Computed values

At the r2SCAN+rVV10 level, the reaction Si-N + H2 → Si-H + H-N of one molecule with one Si-N bond in amorphous Si4O5N2 (at one 1.84 Å bond picked for a low transition state and for a low product, with the attacked Si bonded to 3 O and 1 N, and the leaving N to 3 Si at angles of 110° and 142° to the bond, in the product) (remark: a learned potential made the glass) shows an attacked-Si Bader charge of 3.13 e, a Bader charge of the leaving nitrogen of -1.99 e, a net Bader charge on the reacting molecule's attacking H of -0.68 e and a q_Bader(transferred H) of 0.46 e.

According to r2SCAN+rVV10, the reaction Si-O + H2 → Si-H + H-O of one molecule with one Si-O bond in SiOₓ glass (x = 1.5, simulated as Si44O66) (at one 1.66 Å bond picked for a low transition state, with the attacked Si bonded to 3 O and 1 Si, and the leaving O to 2 Si at an angle of 121° to the bond, with the molecule beside it, before it reacts) (remark: the glass is a bond-switching model) has an attacked-Si Bader charge of 2.30 e, a Bader charge of the leaving oxygen of -1.63 e, a net Bader charge on the reacting molecule's attacking H of -0.02 e and a q_Bader(transferred H) of 0.02 e.

According to r2SCAN+rVV10, the reaction Si-O + HBr → Si-Br + H-O of one molecule with one Si-O bond in borophosphosilicate glass with three B and two P to 14 Si (modelled as Si28B6P4O75) (at one 1.62 Å bond picked for a low transition state, with the attacked Si bonded to 4 O, and the leaving O to 2 Si at an angle of 137° to the bond, before the molecule comes) (remark: the glass is a bond-switching model) has an attacked-Si Bader charge of 3.27 e and a Bader charge of the leaving oxygen of -1.63 e.

At the r2SCAN+rVV10 level, the reaction Si-O + H2 → Si-H + H-O of one molecule with one Si-O bond in amorphous-phase Al2SiO5 (at a typical 1.64 Å Si–O bond (attacked Si with CN = 4 to O, leaving O bound to 1 Si + 2 Al, angles 128° and 132° to the bond), initial state with the molecule next to it) (remark: a learned potential made the glass) shows an attacked-Si Bader charge of 3.22 e, a Bader charge of the leaving oxygen of -1.66 e, a net Bader charge on the reacting molecule's attacking H of 0.04 e and a q_Bader(transferred H) of -0.04 e.